First-principles data

According to HISS+SOC, La<sub>2</sub>Ir<sub>2</sub>Ga<sub>3</sub> (space group C2/m) has a mean density of states in a window of roughly ±0.4 eV centred on E<sub>F</sub> of 0.411 states/eV per atom. According to DFT (PBEsol), a neutral Zn antisite on the Ir site in Sc<sub>4</sub>IrNi<sub>2</sub>Zn (space group R-3m) (simulation box of 32 atoms) has a mean density of states in a window of roughly ±0.4 eV centred on E<sub>F</sub> of 0.688 states/eV per atom. At the r2SCAN meta-GGA level, Ga substituting for Si (site 2 of 2) in Pt10GeSi4 (space group P-1) (1 in 8) shows a mean density of states in a window of roughly ±0.4 eV centred on E<sub>F</sub> of 0.224 states/eV per atom. According to DFT (PBEsol), Sc<sub>6</sub>SiAs<sub>2</sub>Se<sub>3</sub> (space group C2/m) has a mean density of states in a window of roughly ±0.4 eV centred on E<sub>F</sub> of 0.332 states/eV per atom. According to DFT (PBEsol), a Cu atom occupying a Co lattice site in Ti<sub>2</sub>Co<sub>2</sub>NiSi<sub>4</sub> (space group P-3m1) (Cu doping level: 12.5%) (remark: doubtful: the average over energy may be far from the value at the Fermi level itself, and can even change the other way) has a mean density of states in a window of roughly ±0.4 eV centred on E<sub>F</sub> of 0.451 states/eV per atom. According to r2SCAN+SOC, Ti6Ge2Si (space group P31m) has a mean density of states in a window of roughly ±0.4 eV centred on E<sub>F</sub> of 0.631 states/eV per atom. At the r2SCAN+D3(BJ) level, a neutral Rh vacancy in Zr4RhGa (space group I422) (24-atom cell) shows a mean density of states in a window of roughly ±0.4 eV centred on E<sub>F</sub> of 0.946 states/eV per atom. At the r2SCAN+SOC level, Hf<sub>5</sub>Ge<sub>3</sub> (space group P6<sub>3</sub>/mcm) shows a mean density of states in a window of roughly ±0.4 eV centred on E<sub>F</sub> of 0.476 states/eV per atom. At the HSE06 hybrid DFT level, a neutral vacancy on the Ga sublattice (site 1 of 2) in SrPd<sub>2</sub>Ga (space group R-3m) (simulation box of 48 atoms) shows a mean density of states in a window of roughly ±0.4 eV centred on E<sub>F</sub> of 0.341 states/eV per atom. According to HSE12s, a neutral vacancy on the C sublattice in TiVCSi (space group Pmm2) (simulation box of 32 atoms) has a mean density of states in a window of roughly ±0.4 eV centred on E<sub>F</sub> of 0.481 states/eV per atom. At the HSE06 hybrid DFT level, Sc2Zn3In3 (space group Pmmm) shows a mean density of states in a window of roughly ±0.4 eV centred on E<sub>F</sub> of 0.384 states/eV per atom, an arithmetic mean of the Voigt and Reuss shear moduli of 45.96 GPa, a VRH Young's modulus of 113.9 GPa and a ν<sub>VRH</sub> of 0.239. At the r2SCAN meta-GGA level, V3RuTe6 (space group R-3) (remark: not the ground state) shows a mean density of states in a window of roughly ±0.4 eV centred on E<sub>F</sub> of 0.777 states/eV per atom, a degree of spin polarisation around E<sub>F</sub> of 64.76 %, a largest normal-mode wavenumber at the simulation cell's Brillouin-zone center of 208.3 cm-1 and a maximum atom-resolved spin moment of 2.218 μ_B. At the DFT (PBEsol) level, a Ga atom occupying a Si lattice site (site 3 of 3) in Sr<sub>2</sub>MnPt<sub>3</sub>Si<sub>4</sub> (space group P-4m2) (Ga doping level: 25%) shows a mean density of states in a window of roughly ±0.4 eV centred on E<sub>F</sub> of 0.545 states/eV per atom, a degree of spin polarisation around E<sub>F</sub> of -9.93 %, a total spin magnetic moment of the cell of 2.527 μ_B and a maximum atom-resolved spin moment of 2.853 μ_B. At the SG4 level, LaAu<sub>4</sub>Ga<sub>3</sub> (space group P4/mmm) shows a mean density of states in a window of roughly ±0.4 eV centred on E<sub>F</sub> of 0.437 states/eV per atom. At the DFT (PBEsol) level, a neutral Al antisite on the Sn site in La<sub>9</sub>AlSn<sub>2</sub> (space group P4/mmm) (simulation box of 24 atoms) shows a mean density of states in a window of roughly ±0.4 eV centred on E<sub>F</sub> of 1.172 states/eV per atom. At the DFT (PBEsol) level, a Zn atom occupying a Ga lattice site in Ti<sub>2</sub>Ni<sub>4</sub>CdGa (space group P4/mmm) (substituted fraction x = 1/4) shows a mean density of states in a window of roughly ±0.4 eV centred on E<sub>F</sub> of 0.945 states/eV per atom. At the HSEsol level, Sc<sub>2</sub>TaBC (space group C2) shows a mean density of states in a window of roughly ±0.4 eV centred on E<sub>F</sub> of 0.364 states/eV per atom and a ΔE<sub>mix</sub> vs. C2/c Sc<sub>2</sub>TaC<sub>2</sub> and C2/c Sc<sub>2</sub>TaB<sub>2</sub> of -10.05 meV/atom. According to r2SCAN-L, hexagonal WN (space group P-6m2) has a mean density of states in a window of roughly ±0.4 eV centred on E<sub>F</sub> of 0.540 states/eV per atom. According to HSEsol, a neutral Al self-interstitial in Ba<sub>4</sub>ZnAl (space group P4/mmm) (simulation box of 24 atoms) has a mean density of states in a window of roughly ±0.4 eV centred on E<sub>F</sub> of 0.762 states/eV per atom. At the r2SCAN+rVV10 level, Nb4Sn3 (space group I4/mmm) shows a mean density of states in a window of roughly ±0.4 eV centred on E<sub>F</sub> of 0.542 states/eV per atom. At the HSE06 hybrid DFT level, Cr<sub>17</sub>SiAl<sub>9</sub> (space group I4mm) shows a mean density of states in a window of roughly ±0.4 eV centred on E<sub>F</sub> of 0.465 states/eV per atom. According to DFT (PBEsol), an Al atom occupying a Si lattice site in CeMo<sub>2</sub>CSi<sub>2</sub> (space group P4/mmm) (substituted fraction x = 1/8) has a mean density of states in a window of roughly ±0.4 eV centred on E<sub>F</sub> of 1.267 states/eV per atom. At the DFT-LDA level, a neutral vacancy on the Si sublattice (site 1 of 3) in Ca<sub>2</sub>TaPt<sub>3</sub>Si<sub>4</sub> (space group P-4m2) (simulation box of 40 atoms) shows a mean density of states in a window of roughly ±0.4 eV centred on E<sub>F</sub> of 0.438 states/eV per atom. According to DFT (PBEsol), Y<sub>3</sub>Co (space group Pnma) has a mean density of states in a window of roughly ±0.4 eV centred on E<sub>F</sub> of 1.124 states/eV per atom.